| Formula | System | Functional | Remark | Smallest principal component of the static permittivity tensor | Middle eigenvalue of ε_static | max. principal static k-value |
|---|---|---|---|---|---|---|
| rock-salt MgO supercell with 2 of its 16 Mg atoms replaced by Be | one quasi-random cell, stress-free, space group Cm, pseudocubic axes a ≤ b ≤ c, single domain at 0 K and fixed strain | DFT-LDA | the same calculation in r2SCAN+rVV10 missed its lab check; r2SCAN+rVV10 misses the rise in permittivity seen in real (Be,Mg)O films | 9.20 | 10.0 | 10.4 |
| SrTiO3-based perovskite alloy with 1 Na on the Sr sublattice and 1 F on the O sublattice per 8 formula units | T = 0 K, single domain, strain fixed at the zero-stress geometry, most favorable configuration found, SG Cm, pseudocubic a ≤ b ≤ c | DFT-LDA | the same calculation in r2SCAN+rVV10 missed its lab check; a very soft mode makes the permittivity uncertain along one axis; functionals disagree over twofold along one direction; the cell is polar, so this may be a frozen ferroelectric's response; omits the quantum motion that keeps real SrTiO3 non-polar | 107 | 211 | 670 |